Simulation summary

When a (10-10) slab of Ba6NiAu (P-31c) (thickness t = 13.3 Å) is calculated with DFT (r2SCAN), the mean NN distance is 3.109 Å, the height difference between the highest and lowest nuclei in the film is 11.28 Å and the min. internuclear distance is 2.973 Å.
When a (100) slab of gallium monophosphide (P42/mnm) (thickness t = 13.3 Å) is calculated with MVS, the computed band gap is 2.05 eV. In the lab, bulk GaP (zinc-blende, F-43m) shows a band gap of 2.3 eV (indirect).
We ran DFT-PBEsol on the (11-20) surface of TaMoN2 (P-6m2) (4.3 Å film) and found that its WF is 3.96 eV.
We ran HLE17 on a (001) slab of BiAlTe3 (P21/m) (thickness t = 21.4 Å) and found that its CBM depth below vacuum is 4.66 eV.
When a (0001) slab of Mg3YCu3 (P63/m) (thickness t = 10.9 Å) is calculated with DFT (LDA), the WF is 3.35 eV.
We ran MACE-MPA-0 (machine-learned potential) on MnFe2Ni3 (C2/m) and found that its frequency of the lowest Γ-point optical mode (negative values denote imaginary frequencies) is 106.4 1/cm.
We ran DFT (LDA) on Au8In (I4/mmm) and found that its DOS near E_F (about ±0.4 eV) is 0.315 states/eV per atom.
We ran DFT (LDA) on a neutral Va_Te center (site 1 of 4) in Ge6SSeTe4 (P1) (supercell of 24 atoms) and found that its computed electronic gap between occupied and empty levels is 0.152 eV.
When V substituting for Cd (site 2 of 2) in MgCd2Hg2Te5 (Cm) (1 in 6) is calculated with HISS, the computed electronic gap between occupied and empty levels is 1.324 eV, the total magnetization of the cell is 3 μB and the largest local magnetic moment (spin contribution) is 2.750 μB.
When a vanadium-on-Mo substitution (site 1 of 2) in tetragonal gadolinium molybdate (substituted fraction x = 1/6) is calculated with DFT-PBEsol, the substitution energy is 1.21 eV.
We ran DFT (r2SCAN) on a neutral Zr-on-Hf antisite (site 2 of 4) in a sheet of Hf4ZrSe8Te2 (30-atom cell) (remark: doubtful: the cell may not be fully relaxed) and found that its CBM depth below vacuum is 4.97 eV.
When a neutral Va_Hf center (site 2 of 2) in Hf4VC5 (I4/mmm) (relative to the pure elements, supercell of 50 atoms) is calculated with DFT-PBEsol, the ΔE_f is 8.73 eV.
We ran PET-OMat-S (machine-learned potential) on a (11-20) slab of Sc4IrCu2In (R-3m) (thickness t = 7.0 Å) and found that its surface energy per unit area is 1.16 J/m².
When a neutral O vacancy (next to 1 Al and 2 V) in AlVO4 (P2/c) (24-atom cell) is calculated with DFT-PBEsol, the computed electronic gap between occupied and empty levels is 0.000 eV.
We ran DFT (r2SCAN) on ordered Hf1.5Zr0.5N2O (Amm2) (remark: doubtful) and found that its direction-averaged hole mass m_h (harmonic mean) is 0.567 m0.
When a (010) slab of ordered PbSe0.6Te0.4 (Immm) (thickness t = 6.3 Å) is calculated with hybrid DFT (HSE06), the computed band gap is 1.44 eV.